## ordered NbSSe0.5Te0.5 (space group P3m1, no. 156)
PBE results
DOS near E_F (about ±0.2 eV): 1.021 states/eV per atom

## MnFe2Pt (space group Pmm2, no. 25), +3% uniaxial strain along [010], other dimensions held
revTPSS results
DOS near E_F (about ±0.2 eV): 0.746 states/eV per atom
degree of spin polarisation around E_F: -47.02 %
maximum local spin moment: 3.509 μB

## Be2Ta (space group Fd-3m, no. 227), at 9 GPa
RPBE results
DOS near E_F (about ±0.2 eV): 0.606 states/eV per atom

## RuNiSi4 (space group R-3m), at 3 GPa
r2SCAN results
DOS near E_F (about ±0.2 eV): 0.309 states/eV per atom

## MoP2 (space group Cmc2_1, no. 36)
LDA results
DOS near E_F (about ±0.2 eV): 0.164 states/eV per atom

## Nb2GaC MAX phase (space group P63/mmc)
rVV10 results
DOS near E_F (about ±0.2 eV): 0.454 states/eV per atom

## TaW2 (space group Fmmm, no. 69), -0.75% uniaxial strain along [010]
PBEsol results
DOS near E_F (about ±0.2 eV): 0.458 states/eV per atom
average Fermi velocity: 7.680 10⁵ m/s

## TaWAs2Cl2 (space group P-6m2, no. 187)
LDA results
DOS near E_F (about ±0.2 eV): 0.547 states/eV per atom

## NiCu3 (space group Cmmm, no. 65), at 6 GPa
SCAN results
DOS near E_F (about ±0.2 eV): 0.471 states/eV per atom
average Fermi velocity: 5.880 10⁵ m/s

## VHI (space group P6_3/mmc, no. 194)
MS2 results
DOS near E_F (about ±0.2 eV): 0.683 states/eV per atom
degree of spin polarisation around E_F: 100 %
maximum local spin moment: 2.586 μB

## Hg2AsCl (space group R3m, no. 160)
revPBE results
DOS near E_F (about ±0.2 eV): 0.163 states/eV per atom

## ordered Cd0.5Mg0.5Te (space group P-6m2, no. 187)
PBEsol results
DOS near E_F (about ±0.2 eV): 0.627 states/eV per atom

## BaPdNiAs2 (space group I-4m2), -1% biaxial strain in the (110) plane
vdW-DF results
DOS near E_F (about ±0.2 eV): 0.749 states/eV per atom
strain energy: 0.671 meV atom⁻¹
mean biaxial stress (tension positive): -0.640 GPa

## gamma-VH2 (space group Fm-3m, no. 225)
WC results
DOS near E_F (about ±0.2 eV): 0.457 states/eV per atom
average Fermi velocity: 3.528 10⁵ m/s
Hill-averaged shear modulus G_H: 100.6 GPa
aggregate Young's modulus Y (VRH): 257.4 GPa
C11: 317.6 GPa
C12: 133.1 GPa

## TiPtSi2 (space group Pmn2_1, no. 31), +1.5% biaxial strain in the (001) plane
r2SCAN results
DOS near E_F (about ±0.2 eV): 0.413 states/eV per atom

## ordered Sn0.125Si0.375Ge0.5 (space group P3m1, no. 156), +1.5% shear strain between [0001] and [1-100]
r2SCAN results
DOS near E_F (about ±0.2 eV): 0.062 states/eV per atom
strain energy: 0.715 meV atom⁻¹
stress in shear: 0.661 GPa

## LaZnSbS (space group P4/nmm), -3% biaxial strain in the (100) plane
PBE results
remark: doubtful
DOS near E_F (about ±0.2 eV): 0.113 states/eV per atom

## VW3 (space group Cmmm, no. 65), +0.5% biaxial strain in the (001) plane
WC results
DOS near E_F (about ±0.2 eV): 0.478 states/eV per atom

## SnGe (space group I-4m2)
LAK results
DOS near E_F (about ±0.2 eV): 0.041 states/eV per atom

## AlBNP (space group P3m1, no. 156)
optB88-vdW results
DOS near E_F (about ±0.2 eV): 0.126 states/eV per atom

## YSbTe4 (space group P-6m2, no. 187), at 1.5 GPa
PBEsol results
DOS near E_F (about ±0.2 eV): 0.610 states/eV per atom

## TiVO4 (space group I-4m2), started as F222
PBE results
DOS near E_F (about ±0.2 eV): 0.547 states/eV per atom
degree of spin polarisation around E_F: 95.24 %
maximum local spin moment: 0.786 μB
relative total energy (I-4m2 phase taken as zero): 0.00 meV atom⁻¹

## Sr2FeTaO6 (space group P4/mmm, no. 123)
r2SCAN results
DOS near E_F (about ±0.2 eV): 0.144 states/eV per atom
degree of spin polarisation around E_F: -67.49 %
maximum local spin moment: 3.995 μB

## FePt2Ni (space group P4/mmm), -2.4% uniaxial strain along [001]
PBE results
DOS near E_F (about ±0.2 eV): 1.161 states/eV per atom
average Fermi velocity: 3.326 10⁵ m/s
degree of spin polarisation around E_F: -43.52 %
maximum local spin moment: 2.954 μB
strain energy: 4.757 meV atom⁻¹
uniaxial stress (tension positive): -4.295 GPa

## RuCuAl4 (space group P4/mmm), +2.25% shear strain between [100] and [001]
PBEsol results
DOS near E_F (about ±0.2 eV): 0.347 states/eV per atom
strain energy: 1.176 meV atom⁻¹
stress in shear: 1.009 GPa

## RhAl3 (space group P-6m2, no. 187)
PBE results
DOS near E_F (about ±0.2 eV): 0.486 states/eV per atom

## BaPd2P2 (space group P4/mmm, no. 123), on the lattice of BaPd2As2
PBEsol results
DOS near E_F (about ±0.2 eV): 0.278 states/eV per atom

## bcc Mo, +2.4% biaxial strain in the (001) plane
PBEsol results
DOS near E_F (about ±0.2 eV): 0.646 states/eV per atom
average Fermi velocity: 7.610 10⁵ m/s
strain energy: 29.13 meV atom⁻¹
mean biaxial stress (tension positive): 12.07 GPa

## CuO (space group P42/mmc), -4.5% biaxial strain in the (001) plane, other dimensions held
PBE results
DOS near E_F (about ±0.2 eV): 0.579 states/eV per atom
average Fermi velocity: 2.872 10⁵ m/s

## Gd2AuBi4 (space group P-4m2, no. 115)
PW91 results
DOS near E_F (about ±0.2 eV): 0.479 states/eV per atom
degree of spin polarisation around E_F: -8.97 %
maximum local spin moment: 7.122 μB

## InSb (space group Immm), -1.5% biaxial strain in the (100) plane
PBEsol results
DOS near E_F (about ±0.2 eV): 0.399 states/eV per atom
average Fermi velocity: 12.51 10⁵ m/s
strain energy: 4.740 meV atom⁻¹
mean biaxial stress (tension positive): -1.478 GPa

## YSn3 (space group Fm-3m, no. 225)
PBEsol results
DOS near E_F (about ±0.2 eV): 0.706 states/eV per atom
average Fermi velocity: 6.135 10⁵ m/s